Calculated properties

Q: What does DFT (r2SCAN) give for Ru substituting for Al at the (101)[010] symmetric tilt grain boundary in θ-CuAl2 (substituting on the most compressed Al site, one solute atom per 0.92 nm²) (remark: not checked against measurements; a lower structure of the clean boundary exists)?
A: The segregation energy from a substitutional site in bulk CuAl2 (negative if bound) is -0.53 eV.